formula	symmetry	system	theory	remark	result
cubic CdZn3S4	P-43m, #215	-	r2SCAN	-	volume 20.8 Å³/atom
tetragonal CuNi	P4/nmm, #129	(001) slab, film 7.0 angstroms in thickness	PBEsol	-	calculated band gap 0.00 eV
SnPbS3	-	2D form	HSE06	-	calculated band gap 0.31 eV
yavapaiite-type SnBaP2O8	-	neutral O vacancy (VO) (site 2 of 3), 36-atom cell, chemical potentials of the pure elements	revPBE	doubtful: it includes the strain energy of another functional's geometry	defect formation enthalpy ΔHf 3.37 eV
rhombohedral Ta3Hf2C5	R-3m, #166	-	PET-OMat-S (machine-learned potential)	-	E_f -0.83 eV atom⁻¹
RbLaAu4O8	I-4	neutral Au interstitial, 28-atom cell	PBE+D3	doubtful: the moment doesn't fit the electron count, so bands are partly filled on this k-mesh	calculated width of the largest electronic gap close to EF 1.065 eV; calculated electronic gap between occupied and empty levels 0.000 eV
monoclinic Bi2Sb2SeSTe4	Cm, #8	-	PET-OMAD-S (machine-learned potential)	-	polycrystalline shear modulus in the Voigt-Reuss-Hill approximation 15.59 GPa; E_Hill 39.27 GPa; maximum phonon frequency at Γ (simulation cell) 223.2 cm⁻¹; enthalpy of mixing ΔH_mix from the Cm end members BiSbSeTe2 and BiSbSTe2 -0.992 meV atom⁻¹; Voigt-Reuss-Hill Poisson ratio ν_VRH 0.259; polycrystalline longitudinal elastic wave velocity vl 2.624 km s⁻¹
rhombohedral NbScPTe2	R3m, #160	2D form, layer count 2	PBE+D3(BJ)	-	density of states within about 0.2 eV of the Fermi energy 0.703 states/eV per atom